Calculated properties

With r2SCAN, we obtain for the Pd-Cu-Al compound PdCu₅Al₂ (space group #55) a formation energy of -0.29 eV per atom.
With r2SCAN, we obtain for Ca₂K₂Si₂O₇ (space group #194) a density of 2.72 g/cm³, an energy above competing phases of 72 meV/atom and a cohesive energy of 5.59 eV/atom.
Calculations on the (201) facet of Cr-Al compound CrAl₇ (space group #65) with r2SCAN yield a work function of 4.23 eV.
Calculations on CsSH (space group #87) with G0W0 from r2SCAN (with r2SCAN's spin-orbit coupling added) yield a computed least direct gap by G0W0 with spin-orbit coupling of 6.03 eV and a computed excess of the least direct gap over the band gap by G0W0 with spin-orbit coupling of 0.00 eV.
Calculations on the (100) surface of CsCuSe2 (space group P21/c) with r2SCAN yield an ionization energy of 2.32 eV.
With AMSET without the carriers' screening of phonons (r2SCAN's bands fitted to HSE06's, with spin-orbit coupling), we obtain for ternary skutterudite Rh₂Ge₃Se₃ a mobility of holes at 600 K by AMSET of 172 cm²/(V s), a peak power factor with holes at 600 K by AMSET of 11.8 μW/(cm K²), a Seebeck coefficient with 10¹⁹ holes per cm³ at 600 K by AMSET of 214 μV/K, a peak figure of merit with holes at 600 K for an assumed lattice of 0.48, a mobility of holes at 600 K by AMSET along the second-best axis of 164 cm²/(V s) and a rate at which polar phonons scatter holes in the pure crystal at 600 K of 36.8 per ps.
With r2SCAN, intrinsic part, bands filled at 300 K, we obtain for the Hf-Ru compound Hf₅Ru₃ (space group #123) a spin Hall conductivity in r2SCAN of 132 ħ/e S/cm and a spin Hall conductivity in r2SCAN with the spin along its own flow of 77 ħ/e S/cm.
With AMSET (on r2SCAN's bands), we obtain for GePSe (space group Pnna) a mobility of electrons in the photodiode of 90.1 cm²/(V s) and a mobility of holes in the photodiode of 55.8 cm²/(V s).
With HSE06, we obtain for RbV3O8 (space group P21/m) (temperature: 300) a lattice thermal conductivity in its best direction at 300 K by the Boltzmann equation in HSE06 of 1.64 W/(m K), a mean lattice thermal conductivity with one isotope of each element at 300 K by the Boltzmann equation in HSE06 of 1.19 W/(m K), a share of the heat-carrying phonons' scattering that is by four-phonon collisions at 300 K by the Boltzmann equation in HSE06 of 11.0 %, a free path beyond which half of the heat is carried at 300 K by the Boltzmann equation in HSE06 of 2.0 nm, a lattice thermal conductivity along a at 300 K by the Boltzmann equation in HSE06 of 1.62 W/(m K) and a lattice thermal conductivity along b at 300 K by the Boltzmann equation in HSE06 of 1.44 W/(m K).
With Boltzmann equation in r2SCAN+U, with Mg's mass set to 200, we obtain for MgCo2Mn2O8 (space group Imm2) (temperature: 300, mass of: Mg, mass: 200.0) (remark: without scattering by spins) a mean lattice thermal conductivity at 300 K by the Boltzmann equation in r2SCAN+U, with one element's mass changed of 22.55 W/(m K), a lattice thermal conductivity in its best direction at 300 K by the Boltzmann equation in r2SCAN+U, with one element's mass changed of 25.29 W/(m K), a lattice thermal conductivity in its worst direction at 300 K by the Boltzmann equation in r2SCAN+U, with one element's mass changed of 20.17 W/(m K), a ratio of the best direction's lattice thermal conductivity to the worst's at 300 K by the Boltzmann equation in r2SCAN+U, with one element's mass changed of 1.25, a mean lattice thermal conductivity with one isotope of each element at 300 K by the Boltzmann equation in r2SCAN+U, with one element's mass changed of 24.13 W/(m K) and a lattice thermal conductivity along a at 300 K by the Boltzmann equation in r2SCAN+U, with one element's mass changed of 22.20 W/(m K).
Calculations on NaLuTe2 (space group R-3m) with AMSET without the carriers' screening of phonons (r2SCAN's bands fitted to HSE06's, with spin-orbit coupling) yield a share of polar phonons in the pure crystal's scattering of electrons at 600 K of 98 %, a ratio of the best axis's peak power factor with electrons at 600 K by AMSET to the worst axis's at that doping of 3.2, a peak power factor with electrons at 600 K by AMSET along the best axis of 16.6 μW/(cm K²), a conductivity with 10¹⁹ electrons per cm³ at 600 K by AMSET of 23 S/cm and a mobility with 10¹⁹ electrons per cm³ at 600 K by AMSET of 14 cm²/(V s).
Calculations on Al₂ZnSe₂S₂ (space group #5) with perturbation theory (r2SCAN) yield an electronic permittivity, as AMSET was given it of 5.2.
Calculations on Al5Sb3Te3 (space group Pmm2) with r2SCANh yield a volume of 30.9 Å³ per atom.
Calculations on Th2Sb3Se (space group P4mm) with r2SCAN yield a shear modulus of 41 GPa and a Young's modulus of 106 GPa.
With r2SCAN, we obtain for strontium yttrium selenide (SrY₂Se₄) (space group #62) a lattice thermal conductivity along a at 300 K by the Boltzmann equation in r2SCAN of 1.11 W/(m K), a lattice thermal conductivity along b at 300 K by the Boltzmann equation in r2SCAN of 2.91 W/(m K), a lattice thermal conductivity along c at 300 K by the Boltzmann equation in r2SCAN of 1.53 W/(m K), a free path beyond which half of the heat is carried at 300 K by the Boltzmann equation in r2SCAN of 14.2 nm, a mean lattice thermal conductivity with one isotope of each element at 300 K by the Boltzmann equation in r2SCAN of 1.88 W/(m K) and a share of the heat-carrying phonons' scattering that is by four-phonon collisions at 300 K by the Boltzmann equation in r2SCAN of 15.0 %.
With AMSET (on r2SCAN's bands), we obtain for lithium bismuth oxide (Li₄Bi₂O₅) (space group #2) a mobility of electrons in the photodiode of 6.8 cm²/(V s) and a mobility of holes in the photodiode of 5.7 cm²/(V s).
With r2SCAN, we obtain for Y₂O₄ (space group #12) a density of 5.20 g/cm³, an energy above competing phases of 1 meV/atom and a cohesive energy of 6.50 eV/atom.
Calculations on the K₃TbP₂O₈(100) surface (space group #11) with r2SCAN (remark: 4f levels left out) yield an ionization energy of 4.61 eV.
Calculations on palladium indium telluride (Pd₂InTe) (space group #187) with PBEsol yield a density of 9.38 g/cm³, an energy above competing phases of 46 meV/atom and a states at Fermi level of 0.55 per eV per atom.
Calculations on calcium zirconium oxide (Ca₆ZrO₈) (space group #225) with r2SCAN yield a lattice thermal conductivity in its best direction at 600 K by the Boltzmann equation in r2SCAN of 3.75 W/(m K).
With r2SCAN+rVV10, we obtain for CsSb₅S₈ (space group #8) a formation energy of -0.45 eV per atom.
With r2SCAN, we obtain for DyNi2Ga (space group Pnma) a bulk modulus of 117 GPa.
Calculations on the Ca-Ho-Zn compound Ca₂HoZn₃ (space group #123) (spin-orbit: if heavy) with r2SCAN yield a phonon-limited resistivity at 300 K along the best direction in r2SCAN, with any correction for spin-orbit coupling of 24.78 μΩ cm, a ratio of the highest to the lowest resistivity by direction in r2SCAN, with any correction for spin-orbit coupling of 1.22, a phonon-limited resistivity at 77 K by Ziman's formula in r2SCAN, with any correction for spin-orbit coupling of 5.41 μΩ cm, a rise of the phonon-limited resistivity with temperature at 300 K in r2SCAN, with any correction for spin-orbit coupling of 0.346 % per K, a Drude lifetime of the electrons at 300 K in r2SCAN, with any correction for spin-orbit coupling of 7.9 fs and a plasma energy in r2SCAN, with any correction for spin-orbit coupling of 4.84 eV.
Calculations on ordered AlSb₀.₅P₀.₅ (space group #122) with HSE06 yield a computed band gap of 1.81 eV.